Simulation summary

## non-crystalline Si$_{3}$N$_{4}$ with surface concentrations [NH$_{2}$] = 4.3 nm⁻² and [NH] = 4.3 nm⁻², etch step (*N)2(*NH)Si(NH2) + HF(g) → (*N)(*NH)SiF(NH2) + *NH (HF breaking the Si-N back bond (to *N)), initial d(Si-N) = 1.71, 1.71, 1.81, 1.85 Å at the reacting Si, 1.85 Å bond broken, cell area 1.16 nm²
RPBE//r2SCAN+rVV10 results
remark: r2SCAN+rVV10 missed its lab check on barriers; a higher saddle may lie on the way; its edge-sharing tetrahedra may be unusually reactive; one patch of a glass that a learned potential made; one site of one small amorphous model; the surface is metastable, as it has a lower form
forward barrier from the adsorbed state: 1.60 eV
transition-state energy minus the sum of the isolated reactant energies: 1.05 eV
reverse barrier: 2.80 eV
overall E$_{a}$ (max. rise from any state to a later state): 1.60 eV

## α-cristobalite SiO$_{2}$(101) with a single-silanol density of 4.9 nm⁻², reaction Al-O-H* + SiMe3(NMe2) → Al-O-SiMe3* + HNMe2 (next cycle's ligand exchange; following O-H* + AlMe3 → O-AlMe2* + CH4 and then O-AlMe2* + H2O → O-AlMe(OH)* + CH4 and then O-AlMe(OH)* + H2O → O-Al(OH)2* + CH4; the grafted Al is bonded to one O and one OH of the surface), cell area 1.63 nm²
HSE06-D3(BJ)//r2SCAN+rVV10 with a ωB97M-V cluster correction results
remark: r2SCAN+rVV10 missed its lab check on barriers; a higher saddle may lie on the way; the barrier may be largely the molecule's release from another site; the saddle covers only a later part of the step; the starting surface has a lower form
forward barrier from the adsorbed state: 1.29 eV
energy of the activated complex with the isolated reactants taken as zero: -0.02 eV

## otherwise clean 2×2-reconstructed InP(111)A, reaction H2(g) + CH3* → H* + CH4(g) (exchange with a surface group; the molecule's H atom bonds to the surface group's C atom, and the rest of the molecule stays on the surface) at a surface In atom, H on an adjacent P, 1.80 nm² surface cell
rev-vdW-DF2//r2SCAN+rVV10 results
remark: not checked against measurements
E$_{a}$ (relative to the adsorbed state): 1.25 eV
ΔE‡ measured from the infinitely separated reactants: 1.21 eV
energy barrier of the reverse surface reaction, from adsorbed products: 1.71 eV
ΔE‡_overall, largest rise from any state to a subsequent one, desorption step included: 1.25 eV

## Ge(100)-(2×1), with one H on each dimer atom, reaction Ge-H* + Ti(OiPr)4 → Ge-OiPr* + TiH(OiPr)3 (ligand's swap with surface hydrogen), 1.28 nm² cell
RPBE//r2SCAN+rVV10 results
remark: not checked against measurements; crowded by its periodic images
E$_{a}$ (relative to the adsorbed state): 1.88 eV
ΔE‡ measured from the infinitely separated reactants: 2.39 eV
energy barrier of the reverse surface reaction, from adsorbed products: -0.01 eV